First-principles data

Compound & Space group & Case & Theory & Result \\
\hline
KZnSb & P6̄m2 & biaxially strained by +3% in the (0001) plane & PBEsol & (0001) out-of-plane strain -0.854 % \\
cristobalite-like boron orthophosphate & - & +3% biaxial strain parallel to (100), zero out-of-plane strain & r²SCAN & computed minimum direct band gap 7.969 eV \\
half-Heusler HfNiSi & - & - & vdW-DF-cx & min. optical phonon freq. at Γ (imag. as negative) 244.6 1/cm \\
δ-titanium(II) hydride & Fm3̄m & - & LDA & mean density of states in a window of roughly ±0.2 eV centred on E_F 0.568 states/eV per atom; average Fermi velocity 1.938 10⁵ m/s \\